First-principles data

r2SCAN gives ordered ZrTa0.5Nb0.5N2 (space group P-6m2) an electronic density of states near the Fermi level (within about 0.2 eV) of 0.388 states/eV per atom.

PBEsol gives Cu2Al3 (space group P-3m1) ((0001)-plane biaxial strain: +1.6%, cell clamped out of plane) an electronic density of states near the Fermi level (within about 0.2 eV) of 0.276 states/eV per atom, an E_strain of 6.200 meV per atom and a mean in-plane normal stress in the tension-positive convention of 4.055 GPa.

PBEsol gives VHfCN (space group P4/mmm) an electronic density of states near the Fermi level (within about 0.2 eV) of 0.613 states/eV per atom, a ⟨vF⟩ of 4.455 10⁵ m/s, a spin polarization ratio near the Fermi energy of 6.16 %, an isotropic shear modulus μ (Hill approximation) of 189.2 GPa, a Young's modulus E in the Hill approximation of 463.2 GPa and a single-crystal elastic constant C11 of 483.8 GPa.

PBEsol predicts that BaSrNbTiO6 (space group P4mm) (biaxial ε∥ = -1.2%, (001) plane) has an electronic density of states near the Fermi level (within about 0.2 eV) of 0.191 states/eV per atom, an E_strain of 5.044 meV per atom and a mean in-plane normal stress in the tension-positive convention of -5.071 GPa.